DFT results

## otherwise H-covered Si(001)-2×1, gain peak (mostly the symmetric Si-H stretch of SiH2 bonded to Cl and Sn) in the infrared difference spectrum (after less before, reacting groups only, field normal to the surface, 20 cm-1 line width) of the step SiH2Cl2(g) → SiH2Cl* + Cl* (at the two atoms of one dimer (bare Si and bare Sn)), 2.4 nm² cell
r2SCAN+rVV10 results
remark: the product may have lower forms
harmonic normal-mode frequency: 2209 cm-1

## β-trisilicon tetranitride (P63/m, no. 176), Ti_{Si}-B_{Si} complex, charge -1, Cs symmetry, local vibrational mode: the highest of 3, mostly of atoms other than the defect's B, in a phonon gap
RPBE at r2SCAN's lattice results
remark: its lab check passed, but had no case like this
mode frequency (harmonic): 795 cm-1

## hydroxylated α-cristobalite SiO2(101) (single silanols, 4.9 OH/nm²), band of the umbrella of CH3 bonded to In (2 modes per cell) at the reacting site after the step O-H* + InMe3 → O-InMe2* + CH4, A_cell = 1.6 nm²
PBEsol results
remark: such values missed their lab check in r2SCAN+rVV10; the product may have lower forms
harmonic freq. (intensity-weighted avg.): 1141 cm-1

## hydroxylated monoclinic HfO2(-111), with 2.3 terminal OH and 2.3 bridging OH per nm², band of the bend of OH bonded to Hf (one mode per cell) at the reacting site before the step O-H* + SiMe3Cl → O-SiMe3* + HCl, 1.3 nm² cell
rev-vdW-DF2 results
remark: such values missed their lab check in r2SCAN+rVV10
harmonic normal-mode frequency: 679 cm-1

## corundum (aluminum(III) oxide), Si_{Al}-C_{Al} complex, charge 0, C3 symmetry, local vibrational mode: the only one
PBEsol at r2SCAN's lattice results
remark: its lab check passed, but had no case like this
mode frequency (harmonic): 943 cm-1